First-principles data

Crystal & Space group & System & measured & Functional & Remark & Result \\
\hline
β-BiF3 & - & - & - & r2SCAN+D3(BJ) & doubtful & hole effective mass (harmonic mean over directions) 2.622 m_e \\
Na3GaF6 (sodium gallium fluoride) & No. 225 & lattice fixed to that of Na3InF6 & - & DFT-PBEsol & doubtful & hole effective mass (harmonic mean over directions) 4.019 m_e \\
InGaS3 & R3c & - & - & PBEsol+D3(BJ) & doubtful: the gap is so narrow that the bands may be inverted & hole effective mass (harmonic mean over directions) 0.621 m_e \\
Sn4GeSTe4 & R3m & +3% biaxial strain in the (11-20) plane, other dimensions held & - & DFT-PBE & doubtful & hole effective mass (harmonic mean over directions) 0.130 m_e \\
In3GaTeSe3 & No. 6 & - & - & PBEsol+D3 & doubtful: the gap is so narrow that the bands may be inverted & hole effective mass (harmonic mean over directions) 0.125 m_e \\
BaSrTi2O6 (barium strontium titanium oxide) & No. 38 & - & - & DFT-PBEsol & doubtful & hole effective mass (harmonic mean over directions) 1.136 m_e \\
ZnSnO2 & P4mm & - & - & MS2 & doubtful & hole effective mass (harmonic mean over directions) 1.659 m_e \\
Hf3ZrO8 & Amm2 & -0.8% uniaxial strain along [100] & - & DFT-PBE & doubtful & hole effective mass (harmonic mean over directions) 1.191 m_e \\
Al4P3As & No. 160 & shear strain of +4.5% between the [0001] and [11-20] directions & - & PBE+D3(BJ) & - & hole effective mass (harmonic mean over directions) 0.345 m_e; strain-induced change in total energy 5.416 meV per atom; shearing stress (τ) 1.845 GPa \\
Hf2ZrS6 (hafnium zirconium sulfide) & No. 12 & -1% biaxial strain parallel to (001) & - & DFT (LDA) & - & hole effective mass (harmonic mean over directions) 0.592 m_e \\
Y2In3BN6 & No. 8 & - & - & mBJ & - & hole effective mass (harmonic mean over directions) 1.237 m_e \\
BaCaF2Br2 & No. 160 & - & - & LAK & - & hole effective mass (harmonic mean over directions) 1.868 m_e \\
Sb3ScSe2Te4 & - & sheet & - & DFT-PBE & - & hole effective mass (harmonic mean over directions) 0.860 m_e \\
Ga5YN6 (gallium yttrium nitride) & No. 156 & - & - & DFT (LDA) & - & hole effective mass (harmonic mean over directions) 0.620 m_e \\
NiBi2SnO6 (nickel bismuth tin oxide) & No. 146 & - & - & PBE+U & - & hole effective mass (harmonic mean over directions) 2.224 m_e; maximum local spin moment 1.774 μ_B \\
KScTi2O6 (potassium scandium titanium oxide) & No. 38 & - & - & DFT-r2SCAN & - & hole effective mass (harmonic mean over directions) 1.605 m_e \\
Cs3ZnCl5 (cesium zinc chloride) & No. 140 & +1% [100] uniaxial strain & - & DFT-PBE & doubtful & hole effective mass (harmonic mean over directions) 2.323 m_e \\
MoSe2 (molybdenum selenide) & - & isolated sheet, both in-plane lattice constants changed by +0.75% & - & DFT-PBEsol & - & hole effective mass (harmonic mean over directions) 0.618 m_e; strain-induced change in total energy 1.377 meV per atom; mean in-plane stress (σxx + σyy)/2 (negative in compression) 1.051 N/m \\
SnSi5Ge6 & No. 5 & +2% [010] uniaxial strain & - & AM05 & - & hole effective mass (harmonic mean over directions) 0.110 m_e; strain-induced change in total energy 2.783 meV per atom; applied uniaxial stress (σ > 0 for tension) 2.022 GPa \\
MgIn2GeO6 & No. 187 & - & - & DFT-r2SCAN & doubtful & hole effective mass (harmonic mean over directions) 7.844 m_e \\
WSSe & No. 164 & +2% [11-20] uniaxial strain & - & GFN1-xTB (tight binding) & - & hole effective mass (harmonic mean over directions) 0.692 m_e; strain-induced change in total energy 3.920 meV per atom; applied uniaxial stress (σ > 0 for tension) 3.415 GPa \\
ZnZrI6 (zinc zirconium iodide) & No. 146 & - & - & GLLB-SC & - & hole effective mass (harmonic mean over directions) 0.686 m_e \\
10H-ZnS & - & at 3 GPa & ZnS (phase not stated) at ambient pressure: hole mass 0.58 m_e (300 K, zincblende and wurtzite not distinguished) & DFT-PBE & - & hole effective mass (harmonic mean over directions) 0.406 m_e \\
SnSi7C8 & No. 156 & - & - & DFT (LDA) & - & hole effective mass (harmonic mean over directions) 0.600 m_e \\
Mg2ScNbO6 & P4/mmm & - & - & DFT-PBEsol & doubtful & hole effective mass (harmonic mean over directions) 1.762 m_e \\
Ta3VO10 & Pm & - & - & r2SCAN+D3(BJ) & - & hole effective mass (harmonic mean over directions) 2.436 m_e \\
Mg-Y-Bi compound Mg3Y2Bi4 & No. 215 & - & - & DFT-PBE & - & hole effective mass (harmonic mean over directions) 0.318 m_e \\
Na2PdC2 (sodium palladium carbide) & No. 164 & +2% biaxial strain parallel to (0001) & - & DFT-PBE & doubtful & hole effective mass (harmonic mean over directions) 0.789 m_e \\
Ba3ZrTi2O9 (barium zirconium titanium oxide) & No. 99 & at 15 GPa & - & DFT-PBEsol & doubtful & hole effective mass (harmonic mean over directions) 1.190 m_e \\
Zn2GaAl3O8 (zinc gallium aluminum oxide) & No. 8 & - & - & mBJ & doubtful & hole effective mass (harmonic mean over directions) 1.911 m_e \\
Al8P5As3 & Pm & on the lattice of Ga8P5As3 & - & DFT-PBEsol & - & hole effective mass (harmonic mean over directions) 0.347 m_e \\
LiBiZr2O6 (lithium bismuth zirconium oxide) & No. 123 & - & - & DFT-PBE & doubtful & hole effective mass (harmonic mean over directions) 1.662 m_e \\